Simulation summary

O₂ adsorbed on a bare TiSi₂ (C54) (001) slab, adsorbed as the whole molecule, 0.64 per square nanometre by optB88-vdW (remark: the thin slab distorts; the surface is metastable, as it has a lower form; at best metastable, as a reacted form is lower in r2SCAN+rVV10) -> shortest O-Ti bond length between adsorbate and surface 1.90 Å
adsorbate-free Ge(100) with p(2×2) dimer buckling, reaction PCl3 → PCl2* + Cl*, in-plane cell area 1.28 nm² by rev-vdW-DF2//r2SCAN+rVV10 (remark: not checked against measurements) -> reaction energy to the adsorbed products, relative to the separated reactants -1.91 eV
C₂H₂ on clean Co(0001), adsorbed as the whole molecule, 1.19 per square nanometre by r2SCAN+rVV10 -> slab deformation energy 0.15 eV, energy cost of distorting the adsorbate from its free geometry to its adsorbed geometry 3.00 eV, interaction energy (E_int) of the distorted fragments, adsorbate and surface -6.26 eV, dispersion component of the adsorption energy from the nonlocal correlation functional -0.28 eV, zero-point energy change upon adsorption (ΔZPE) 0.05 eV, highest harmonic wavenumber of the adsorbate 3071 cm⁻¹
single Li adatom on free-standing pristine monolayer 1H-WSe₂ under 4% biaxial tensile strain, at its adsorption site by r2SCAN+rVV10 (remark: the spin state depends on the k-mesh) -> m_Hirshfeld(Li) 0.00 μ_B, total magnetic moment 1 μ_B
N_O in a-Ga₂O₃, O site, originally CN = 3 with r(O–Ga) = 1.82, 1.87, 2.16 Å, EC − EF = 0, w.r.t. ½N₂ and ½O₂ by HSE06 (remark: a learned potential made the glass; not checked against measurements, and a related check on crystals missed; one site in one model) -> E_f (q = +1) 6.15 eV, E_f (q = -1) 2.86 eV
free pair of neutral bromine and cadmium atoms, lowest-energy electronic solution found, classical scattering integral over the repulsive part of the pair potential, energy as ECM by scalar-relativistic PBE0 (remark: not checked against measurements) -> σm at 100 eV 4.72 Å², σm at 300 eV 3.03 Å², σm at 1000 eV 1.71 Å², σm at 3000 eV 0.888 Å²
amorphous Al2O3 with 7.2 OH per nm², reaction C3H9Si* + H2O → C3H10OSi + H* at a full inhibitor layer of (dimethylamino)trimethylsilane (bound by SiMe3(NMe2) + H* → SiC3H9* + C2H7N; 2.7 per nm²), 1.11 nm² cell by HSE06-D3(BJ)//r2SCAN+rVV10 (remark: r2SCAN+rVV10 missed its lab check on layers' densities and losses; a higher saddle may lie on the way; a lower path may exist; one patch of a glass that a learned potential made; the slab has a lower form) -> energy barrier with respect to the adsorbed state 1.82 eV, apparent activation energy relative to the separated reactants 1.06 eV
near-interface V_Ga, fully strained (pseudomorphic) Al₀.₅Ga₀.₅N on GaN(0001), 6.0 Å into Al₀.₅Ga₀.₅N from interface 2, the N-polarity (0001̄) surface of GaN adjoining Al₀.₅Ga₀.₅N, 4 N first neighbours by TASK (remark: one site in one model; one charge is only metastable; a broken-symmetry spin state; the same calculation in HSE06 missed its lab check) -> thermodynamic charge transition level ε(+1/0) referenced to the GaN valence band maximum -0.23 eV
YF₃(010) surface, reaction Y* + 3 F* + 3 SiCl4(g) → Y vacancy + YCl3(g) + 3 SiFCl3(g) at a top Y atom (originally bonded to 8 F), 1.66 nm² slab cell by rev-vdW-DF2//r2SCAN+rVV10 (remark: r2SCAN+rVV10 missed its lab check on which materials etch) -> net reaction energy per atom removed 4.46 eV
bare MgO(100) surface, surface Mg atom (bonded to 5 O, and to N of the adsorbate; level with the adsorbate-free surface's top heavy atom) beside reacted trisilylamine (rearranged), θ = 0.71 nm⁻² by r2SCAN ΔSCF on r2SCAN+rVV10 geometries (remark: its lab check passed, but had no case like this; its calibration, in a metal, may not carry over; other products may be lower) -> EB(Mg 2p3/2) (adsorbate-free surface E_vac = 0, calibrated to one experimental line) 53.48 eV
self-trapped holes (a peroxide at charge +2) in amorphous In-Ga-Zn oxide (In:Ga:Zn = 10:1:1), on atoms within a few Å of an O site at the top of the valence band, originally bonded to Ga at 1.90 Å, Zn at 2.07 Å, In at 2.20 Å, In at 2.27 Å, Fermi level at the conduction band minimum, against the perfect film by HSE06 (remark: a learned potential made the glass; not checked against measurements, and a related check on crystals missed; one site in one model) -> E_f (q = +2) 1.86 eV
Ga₃Pt₂ (space group #164), r2SCAN-optimized geometry by PBEsol -> G/A (ballistic) across (0001) 0.329 ×10¹⁵ S/m², G/A (ballistic) across (101̄0) 0.486 ×10¹⁵ S/m², G/A (ballistic) across (112̄0) 0.472 ×10¹⁵ S/m², G/A (ballistic) across (101̄1) 0.451 ×10¹⁵ S/m²
free pair of neutral yttrium and palladium atoms, most stable electronic state found, E = 0 for the dissociated atoms by scalar-relativistic r2SCAN (remark: not checked against measurements) -> two-body interaction energy at 0.7 Å separation 884.7 eV, two-body interaction energy at 0.8 Å separation 530.7 eV, two-body interaction energy at 0.9 Å separation 315.4 eV, two-body interaction energy at 1 Å separation 189.7 eV, two-body interaction energy at 1.1 Å separation 115.9 eV, two-body interaction energy at 1.2 Å separation 71.26 eV
OH-terminated amorphous SiO₂ (4.1 OH nm⁻²), etch step (*O)SiF3 + HCOOH(g) → *OH + SiF3(OCHO)(g) (HCOOH breaking the last Si-O back bond; once the site has reacted with 2 HF), Si site with initial Si-F bond lengths of 1.56, 1.57 and 1.57 Å and Si-O of 1.60 Å, cleavage of the 1.60 Å bond, 1.45 nm² surface cell by r2SCAN+rVV10 (remark: not checked against measurements; one patch of a glass that a learned potential made; one site of one small amorphous model; the surface is metastable, as it has a lower form) -> initial-state adsorption energy Ead (negative for binding) -0.67 eV, energy of the separated products relative to the separated reactants 0.63 eV, overall reaction energy at the best site identified (reactants and products both separated) 0.44 eV, final-state energy relative to the separated reactants (products still adsorbed) 0.18 eV
gas-phase ligand exchange RuCp2 + AlH3 → RuHCp + AlH2Cp by ωB97X-D3(BJ) -> ΔS of reaction at 1 bar and 298 K 78.0 J/(mol K), ZPE contribution to the enthalpy of reaction -1.7 kJ mol⁻¹
(0001) surface of β-Si₃N₄ with NH₂ and NH coverages of 6.0 and 6.0 nm⁻², N atom (in C6H18HfN3; bonded to 2 H and Hf; accepting an H bond from N) of the adsorbed product of the step N-Hf(NEtMe)3* + NH3 → N-Hf(NH2)(NEtMe)2* + HNEtMe (earlier: Hf(NEtMe)4 binds at N-H and loses NEtMe as HNEtMe), θ = 0.67 nm⁻² by r2SCAN ΔSCF on r2SCAN+rVV10 geometries (remark: its lab check passed, but had no case like this; the product may have lower forms) -> EB(N 1s) (adsorbate-free surface E_vac = 0, calibrated to one experimental line) 401.23 eV, ΔBE(N 1s) vs. the substrate peak 0.81 eV, initial-state N 1s chemical shift referenced to the substrate signal 0.09 eV, final-state contribution to the N 1s core-level shift relative to the substrate peak 0.72 eV
HfO₂ (space group #14), baddeleyite-type, a < b < c setting, β = 100°, uniaxial strain ⊥ (100), no lateral cell relaxation by r2SCAN (remark: past the first instability in r2SCAN) -> stiffness of the softest long-wavelength acoustic mode at a tensile strain of 12% -57.9 GPa
bare Pt(111) surface, one impact of a neutral 4 eV Xe atom, 45° off-normal incidence, aimed along a line 1.53 Å from one top-layer Pt atom and 1.54 Å from another, substrate temperature 0 K, depths relative to the highest substrate atom, negative above it by r2SCAN molecular dynamics (remark: one trajectory, not a mean) -> slab kinetic energy at 148.3 fs 0.32 eV, slab kinetic energy at 172.3 fs 0.77 eV, slab kinetic energy at 244.3 fs 0.54 eV, slab kinetic energy at 316.3 fs 0.62 eV, slab kinetic energy at 352.3 fs 0.76 eV, slab kinetic energy at 424.3 fs 0.62 eV
SiO₂ on (110)-oriented Si, Si atom (bonded to 3 Si at 2.33 to 2.34 Å; 0.0 Å from the defect's centre; 0.8 Å into the Si from the interface) at a Si dangling bond (backed by three Si, a centre of the Pb family) (charge 0; spin moment 1 μB; 0.8 Å into the Si from the interface) in a stack by HSE06 (remark: one small model of the interface) -> ground-state Si partial charge from intrinsic atomic orbitals -0.09 e
Ru(cyclo[CCHCHCHCH])Cp adsorbed on Al-terminated RuAl(100) by optB88-vdW//rev-vdW-DF2 (remark: the same calculation in rev-vdW-DF2 missed its lab check) -> reaction energy of formation from solid ruthenium, gaseous CH₄ and gaseous H₂ 9.97 eV
RuY₃ (space group #62), at the r2SCAN equilibrium geometry, lattice constants ordered c < a < b by PBEsol + Boltzmann transport with a constant mean free path (remark: the same calculation in r2SCAN missed its lab check) -> ordinary RH (B ∥ a, B → 0, 295 K) -4.35 ×10⁻¹⁰ m³/C, ordinary low-field Hall coefficient RH for B ∥ b at 295 K (negative for electrons) -8.20 ×10⁻¹⁰ m³/C, low-field ordinary Hall coefficient RH at 295 K for B ∥ c 2.94 ×10⁻¹⁰ m³/C, ordinary Hall coefficient R0 in the weak-field limit at 295 K, averaged over directions (negative for electron-like carriers) -3.20 ×10⁻¹⁰ m³/C
the gas-phase dissociative electron attachment e⁻ + AlH2(CF3) → AlH(CF3) + H⁻ by ωB97M-V//ωB97X-D3(BJ) (remark: not checked against measurements) -> 0 K thermochemical limit for the reaction 2.87 eV
oxygen-deficient antipolar Pbca Hf₀.₅Zr₀.₅O₂ with cation fractions of 12.5% Y and 6.25% Ge compensated by vacancies at 3.12% of the oxygen positions, fully relaxed, single Hf₁₃Zr₁₃Y₄Ge₂O₆₂ SQS by PBEsol (remark: not checked against measurements) -> relative energy with respect to the ferroelectric Pca2_1 phase 3.8 meV per formula unit
amorphous Ta₂O₅ surface with an OH density of 4.7 nm⁻², tetrakis(dimethylamido)hafnium adsorbed on a full inhibitor layer of (dimethylamino)trimethylsilane (bound by SiMe3(NMe2) + H* → SiC3H9* + C2H7N; 3.9 per nm²), less one molecule per cell,, supercell area 1.27 nm², p_gas = 10 Pa by transition-state theory on HSE06-D3(BJ)//r2SCAN+rVV10 (remark: not checked against measurements; one patch of a glass that a learned potential made; the slab has a lower form; with estimated vibrations) -> lg θeq for molecular adsorption at 250 °C, with no reactions considered -9.4
HfO₂:Al (6.25 cat%) in the monoclinic P21/c phase with compensating V_O on 1.56% of sites, coherent with the (001) plane of the polar phase at -2% biaxial strain, in its own most stable orientation, one SQS supercell (Hf₃₀Al₂O₆₃) by r2SCAN+rVV10 -> effective coordination number of Al 5.3, mean bond distance of Al to its bonded neighbours 1.924 Å, effective coordination number of Hf 6.5, mean bond distance of Hf to its bonded neighbours 2.103 Å, effective coordination number of O 3.3, mean bond distance of O to its bonded neighbours 2.091 Å
amorphous Ga-Zn-O with Ga:Zn = 1:5, O atom (neighbours Zn at 1.91 Å (which has 4 O), Zn at 1.92 Å (5 O), Zn at 1.96 Å (4 O), Zn at 2.22 Å (5 O); 2.51 Å from the defect) at interstitial H (charge 0; as H on metal; nearest metals Zn at 1.8 Å, Zn at 1.8 Å, Zn at 2.7 Å, Zn at 2.9 Å and Zn at 2.9 Å) by r2SCAN (remark: a learned potential made the glass; this form is never the stable one in HSE06) -> local s spin magnetization inside the PAW sphere 0.002 electrons, p component of the local spin magnetization in the PAW sphere 0.080 electrons
amorphous In-Ga-Zn-O (In:Ga:Zn = 1:2:1), In atom (with a share of the trapped electrons; neighbours O at 2.10, 2.16, 2.28 and 2.45 Å; nearest metal Ga at 2.55 Å; 4.36 Å from the defect) at an O vacancy holding one H (charge -1; as H on metal; the missing O was bonded to 1 In, 1 Ga and 1 Zn; nearest metals In at 2.0 Å, Zn at 2.1 Å, Ga at 2.6 Å, Ga at 3.2 Å and Zn at 3.5 Å) by LAK on r2SCAN geometries (remark: such values missed their lab check, which had only other elements; a learned potential made the glass; metals trap two of the electrons, and in HSE06 such forms are almost never as stable as charge +1; includes a lasting rearrangement of the glass) -> ¹¹⁵In NMR quadrupolar coupling parameter C_Q -386 MHz, EFG asymmetry parameter η 0.51
gas-phase dissociative electron attachment e⁻ + CH2=C=O → CHCO⁻ + H, parent molecule: ketene by r2SCAN-D4//ωB97X-D3(BJ) (remark: not checked against measurements) -> 0 K thermochemical limit for the reaction 2.21 eV
gas-phase dissociative ionization e⁻ + SiMe2(iPr) → SiMe2⁺ + iPr + 2 e⁻ by PBE0-D3(BJ)//ωB97X-D3(BJ) (remark: not checked against measurements) -> 0 K thermochemical limit for the reaction 10.01 eV
zircon-type HfSiO₄, Al_Si, charge +1, spin 1, about C2 symmetry, nucleus: Hf with 8 O at 2.05 to 2.29 Å, 2.19 Å from the atom with the most spin, mean of 2 alike by DD-PBE0 on HSE06 geometries (remark: a lower, rearranged state exists) -> net unpaired spin inside the atomic Voronoi polyhedron -0.010 electrons
gas-phase ligand exchange between Si(CH₃)₃(N(CH₃)₂) and Si₂H₆ to give SiH(CH₃)₂(N(CH₃)₂) and CH₃SiH₂SiH₃ by ωB97M-V//ωB97X-D3(BJ) (remark: not checked against measurements) -> enthalpy of reaction at 298 K 8.7 kJ mol⁻¹, Gibbs free energy of reaction at 100 °C and 1 bar 0.4 kJ mol⁻¹, Gibbs free energy of reaction at 200 °C and 1 bar -1.6 kJ mol⁻¹, Gibbs free energy of reaction at 300 °C and 1 bar -3.5 kJ mol⁻¹, Gibbs free energy of reaction at 400 °C and 1 bar -5.4 kJ mol⁻¹
bare Ru(0001) versus amorphous SiO2 with 4.1 OH per nm², initial uptake of bis(acetylacetonato)dicarbonylruthenium after the inhibitor (dimethylamino)trimethylsilane (100 Pa; a layer with a one-molecule gap in each cell wherever it stays), precursor at 10 Pa by transition-state theory on rev-vdW-DF2//r2SCAN+rVV10 (no better than guessing on published processes) (remark: this method missed its lab check on sticking probabilities; first steps on ideal surfaces, not a film's selectivity; one patch of a glass that a learned potential made; the slab has a lower form; this approach missed its lab check on selectivity; uptake on Ru(0001) may be too high; uptake on SiO2 is rough) -> log10 of the uptake rate ratio of Ru(0001) to SiO₂ at 150 °C 20.7, log10 of the uptake rate ratio of Ru(0001) to SiO₂ at 250 °C 18.2